Calculated properties

Compound & Case & Functional & Remark & Result \\
\hline
a free-standing (011) film of 8 cation layers cut from polar orthorhombic (Pca21) Hf0.5Zr0.5O2 & polar axis c, Hf and Zr in alternate planes, with 1 × (O²⁻ added on the positive face and O²⁻ taken off on the negative face) per 37 Å² cell & r2SCAN+rVV10 & not checked against measurements; it may have no barrier to the lower form; only metastable & mean cation q$_{Bader}$ (cation layer 1 from the +P face) 2.57 e; mean cation q$_{Bader}$ (cation layer 2 from the +P face) 2.63 e; mean cation q$_{Bader}$ (cation layer 3 from the +P face) 2.67 e; mean cation q$_{Bader}$ (cation layer 4 from the +P face) 2.67 e; mean cation q$_{Bader}$ (cation layer 5 from the +P face) 2.67 e; mean cation q$_{Bader}$ (cation layer 6 from the +P face) 2.65 e \\
free-standing (100) slab of polar orthorhombic (Pca21) HfO$_{2}$ with 6 cation layers & polar axis along c, each face with 1 × (2 N substituted for 3 O) per 25 Å² surface cell & r2SCAN+rVV10 & not checked against measurements & average net cation charge from Bader analysis in cation layer 1 from the surface, mean of both surfaces 2.44 e; average net cation charge from Bader analysis in cation layer 2 from the surface, mean of both surfaces 2.53 e; average net cation charge from Bader analysis in cation layer 3 from the surface, mean of both surfaces 2.66 e \\
freestanding (111)-oriented nonpolar Pbcn ZrO$_{2}$ thin film with a thickness of 5 cation layers & Miller indices referred to a 5.0 × 5.6 × 5.2 Å cell, 4 H$_{2}$O adsorbed per 48 Å² surface cell on each side & r2SCAN+rVV10 & not checked against measurements; the Pbcn crystal isn't quite a minimum & average net cation charge from Bader analysis in cation layer 1 from the surface, mean of both surfaces 2.69 e; average net cation charge from Bader analysis in cation layer 2 from the surface, mean of both surfaces 2.69 e; average net cation charge from Bader analysis in cation layer 3 from the surface, mean of both surfaces 2.69 e \\